First-principles data

## CaLa2RhS2O4 in P-1
GGA-PBEsol results
density of states within about 0.4 eV of the Fermi energy: 0.483 states/eV per atom
DOS spin polarization near EF: -21.46 %
highest Gamma-point phonon wavenumber of the calculated cell: 512.7 cm^-1
maximum local spin moment: 0.333 μ_B

## NbPt6Ga in P4/mmm, neutral antisite platinum on the gallium sublattice (Pt_Ga), 32-atom simulation cell
HSE results
density of states within about 0.4 eV of the Fermi energy: 0.380 states/eV per atom